Calculated properties

crystal, system, functional, remark, "integrated IR absorption intensity per cell, polarised along the surface normal [km/mol]"
α-cristobalite SiO₂(101) with a single-silanol density of 4.9 nm⁻², "band of the symmetric C-H stretch of CH3 bonded to N (one mode per cell) at the reacting site after the step O-HfCl3* + MeNH2 → O-HfCl2(NHMe)* + HCl (earlier: HfCl4 binds at O-H and loses Cl as HCl), supercell cross-section 1.6 nm²", GGA-PBEsol, not checked against measurements; another conformer than in r2SCAN+rVV10; the product may have lower forms, 0.2
(111)-oriented silicon with hydrogen surface termination outside the reaction site, "band of the twist of SiH2 bonded to Cl and Si (one mode per cell) at the reacting site after the step SiH2Cl2(g) → SiH2Cl* + Cl* (at two neighbouring top atoms (bare Si and bare Si)), supercell cross-section 1.2 nm²", rev-vdW-DF2, not checked against measurements; the product may have lower forms, 0.4